rev-vdW-DF2 run on RuCl4* + Al* → RuCl3* + AlCl* on Ru(0001) (13.8 Al/nm² precoverage), slab area 1.02 × 10⁻¹⁴ cm² per cell (remark: this method missed its lab check on clean surfaces' barriers; the surface itself rearranges; the barrier may be too low, as DFT didn't follow the whole path) finished: activation barrier from the separately adsorbed reactants = 0.84 eV, energy of the transition state less that on the clean surface, both relative to the gas = 1.31 eV
optB88-vdW//rev-vdW-DF2 run on reaction step from Al(CH3)3F* and WF5* to Al(CH3)2F* and W(CH3)F5* on the W(110) facet (remark: the same calculation in rev-vdW-DF2 missed its lab check; a pose with a barely broken bond is lower; a lower path, on which other bonds change too, may exist; the path's real top is probably higher; a lower minimum lies just before the saddle; only an estimate, as no saddle converged; further bonds break past the saddle) finished: activation barrier from the separately adsorbed reactants = 0.74 eV
optB88-vdW//rev-vdW-DF2 run on conversion of adsorbed Rh(CH2CHCH2)(CO)2 and adsorbed oxygen into adsorbed Rh(CH2CHCH)(CO)2 and adsorbed OH on Rh(100) (remark: the same calculation in rev-vdW-DF2 missed its lab check) finished: activation barrier from the separately adsorbed reactants = 0.90 eV
RPBE//rev-vdW-DF2 run on reaction Ir(EtCp)* + O* → Ir* + cyclo[C(CH2CH3)(O)CHCHCHCH]* on Ir(100) (remark: only an estimate, as no saddle converged) finished: activation barrier from the separately adsorbed reactants = 3.16 eV
RPBE//rev-vdW-DF2 run on NH3* + F* -> NH2* + HF* on Mo/Si-terminated tetragonal MoSi2 (110) finished: activation barrier from the separately adsorbed reactants = 1.34 eV
optB88-vdW//rev-vdW-DF2 run on reaction NiCp2* + H* → Ni(Cp)* + CpH* on Ni(111) (remark: the same calculation in rev-vdW-DF2 missed its lab check; the path may rise further; only an estimate, as no saddle converged) finished: activation barrier from the separately adsorbed reactants = 0.73 eV
RPBE//rev-vdW-DF2 run on reaction Co(tmeda)Cl2* + Si(CH3)3* → Co(tmeda)Cl* + SiCl(CH3)3* on Co(0001), tmeda: tetramethylethylenediamine (remark: a bond is so stretched that an adsorbate may be little more than its pieces; the barrier may be far too high, as the path may not begin at the reactant's lowest pose; the path may not begin at the reactant's pose; only an estimate, as no saddle converged) finished: activation barrier from the separately adsorbed reactants = 1.84 eV
RPBE//rev-vdW-DF2 run on the reaction NH3* + I* → NH2* + HI* on Sc/Si-terminated ScSi(010) (axes c < a < b) (remark: a lower path, on which other bonds change too, may exist) finished: activation barrier from the separately adsorbed reactants = 2.26 eV
rev-vdW-DF2 run on the reaction Al(CH3)2ClF* + RuF4* → Ru(CH3)F4* + Al(CH3)ClF* on Al/Ru-terminated RuAl(110) (remark: this method missed its lab check; an adsorbate has partly split; only an estimate, as no saddle converged; further bonds break past the saddle) finished: activation barrier from the separately adsorbed reactants = 1.08 eV
RPBE//rev-vdW-DF2 run on reaction TiCpCl3* + SiI3* → TiCpCl2* + SiClI3* on Si/Ti-terminated C54-TiSi2(131) (axes a < b < c) (remark: only an estimate, as no saddle converged; a reactant or product has no intact minimum) finished: activation barrier from the separately adsorbed reactants = 1.78 eV
r2SCAN+rVV10//rev-vdW-DF2 run on CH3OH* + I* → CH3O* + HI* on Mo(321) (5.4 I/nm² precoverage), slab area 1.11 × 10⁻¹⁴ cm² per cell (remark: the same calculation in rev-vdW-DF2 missed its lab check on clean surfaces' barriers) finished: activation barrier from the separately adsorbed reactants = 0.59 eV, reverse activation barrier from the separately adsorbed products = 0.21 eV
rev-vdW-DF2 run on the reaction TaBr5* + Al* → TaBr4* + AlBr* on Al-terminated Al3Ta(110) precovered with 17.2 Al per nm², 1.4 nm² cell (remark: this method missed its lab check on clean surfaces' barriers; the saddle has no imaginary mode on a rigid slab) finished: activation barrier from the separately adsorbed reactants = 0.23 eV
optB88-vdW//rev-vdW-DF2 run on reaction HfCpCl3* + H* → HfCpCl2* + HCl* on Hf/N-terminated HfN(100) (remark: the same calculation in rev-vdW-DF2 missed its lab check; freeing the products takes more than this barrier; only an estimate, as no saddle converged; a reactant or product has no intact minimum) finished: activation barrier from the separately adsorbed reactants = 2.80 eV
optB88-vdW//rev-vdW-DF2 run on reaction Zr(C2H5)Cp2Cl* + H* → ZrCp2Cl* + C2H6* on Al-terminated D023-ZrAl3(110) (remark: the same calculation in rev-vdW-DF2 missed its lab check; a lower minimum lies just before the saddle) finished: activation barrier from the separately adsorbed reactants = 0.67 eV
optB88-vdW//rev-vdW-DF2 run on reaction Al(CH3CH(CH2)CH3)3Cl* + Cu* → Al(CH3CH(CH2)CH3)2Cl* + Cu(CH3CH(CH2)CH3)* on Al/Cu-terminated η2-CuAl(001) (axes b < c < a) (remark: the same calculation in rev-vdW-DF2 missed its lab check; only an estimate, as no saddle converged) finished: activation barrier from the separately adsorbed reactants = 0.70 eV
optB88-vdW//rev-vdW-DF2 run on reaction of adsorbed ZrBr4 with adsorbed SiH3 to adsorbed ZrBr3 and adsorbed SiH3Br on Si-terminated ZrSi2(021) (axes c < a < b) (remark: the same calculation in rev-vdW-DF2 missed its lab check; the saddle is only one stage's, and another may be higher; a lower path, on which other bonds change too, may exist; the barrier may be too low, as DFT didn't follow the whole path; DFT didn't follow the whole path) finished: activation barrier from the separately adsorbed reactants = 1.51 eV
RPBE//rev-vdW-DF2 run on Si2H6(a) + F(a) → SiH3SiH2(a) + HF(a) step on the Si termination of HfSi(210) (axis lengths b < c < a) (remark: an adsorbate has partly split; only an estimate, as no saddle converged) finished: activation barrier from the separately adsorbed reactants = 1.74 eV
RPBE//rev-vdW-DF2 run on reaction RuCl4* + Si* → RuCl3* + SiCl* on Ru/Si-terminated CsCl-type RuSi(110) precovered with 14.4 Si per nm², slab area 0.97 × 10⁻¹⁴ cm² per cell (remark: the surface itself rearranges; an adsorbed state may be short-lived; only an estimate, as no saddle converged) finished: activation barrier from the separately adsorbed reactants = 2.22 eV
rev-vdW-DF2 run on reaction Ni(CH2CHCH2)(Cp)* + H* → Ni(CH2CHCH2)* + CpH* on Ni/Si-terminated NiSi(111) precovered with 2.6 H per nm², slab area 1.16 × 10⁻¹⁴ cm² per cell (remark: this method missed its lab check on clean surfaces' barriers; the layer rearranges into a higher form than its reference, and a lower one may exist; DFT didn't follow the whole path) finished: activation barrier from the separately adsorbed reactants = 0.91 eV
optB88-vdW//rev-vdW-DF2 run on reaction of adsorbed Pt(acac) with adsorbed O to give adsorbed Pt and adsorbed CH3C(O)2CHC(CH3)O on Pt(111), acac: acetylacetonate (remark: the same calculation in rev-vdW-DF2 missed its lab check; the path may rise further; the barrier may be too low, as DFT didn't follow the whole path; only an estimate, as no saddle converged) finished: activation barrier from the separately adsorbed reactants = 1.79 eV
optB88-vdW//rev-vdW-DF2 run on surface reaction Ti(CH3)2* + H* ⟶ Ti(CH3)* + CH4* on the Si/Ti-terminated Ti5Si3(0001) slab (remark: the same calculation in rev-vdW-DF2 missed its lab check; the program warned about an electronic state; only an estimate, as no saddle converged) finished: activation barrier from the separately adsorbed reactants = 1.92 eV
RPBE//rev-vdW-DF2 run on the reaction Al(CH3CH(CH2)CH3)2* + NiCl2* → Al(CH3CH(CH2)CH3)2Cl* + NiCl* on Al-terminated NiAl(100) finished: activation barrier from the separately adsorbed reactants = 0.59 eV
rev-vdW-DF2 run on the reaction WCl5* + Si* → WCl4* + SiCl* on Si-terminated tetragonal WSi2(112) precovered with 14.5 Si per nm², 1.24 nm² cell (remark: this method missed its lab check on clean surfaces' barriers; the barrier may be too high, as the path starts above the reactants' lowest state; the surface itself rearranges; the search may have missed a lower arrangement of the layer; the path may rise further; only an estimate, as no saddle converged; further bonds break past the saddle) finished: activation barrier from the separately adsorbed reactants = 1.67 eV
optB88-vdW//rev-vdW-DF2 run on the reaction NH3* + Br* → NH2* + HBr* on Si-terminated Mo5Si3(110) (remark: the same calculation in rev-vdW-DF2 missed its lab check) finished: activation barrier from the separately adsorbed reactants = 1.65 eV
RPBE//rev-vdW-DF2 run on reaction Co(tmeda)Cl* + Al(C2H5)3Cl* → Co(tmeda)(C2H5)Cl* + Al(C2H5)2Cl* on Al/Co-terminated CoAl(110), tmeda: tetramethylethylenediamine (remark: the program warned about an electronic state; only an estimate, as no saddle converged) finished: activation barrier from the separately adsorbed reactants = 2.15 eV
RPBE//rev-vdW-DF2 run on reaction of adsorbed Ni(tmeda)Cl2 with adsorbed Al(CH3)2 to give adsorbed Ni(tmeda)Cl and adsorbed Al(CH3)2Cl on Al-terminated Ni2Al3(10-11), tmeda: tetramethylethylenediamine (remark: a lower path, on which other bonds change too, may exist; a much lower path may exist) finished: activation barrier from the separately adsorbed reactants = 1.25 eV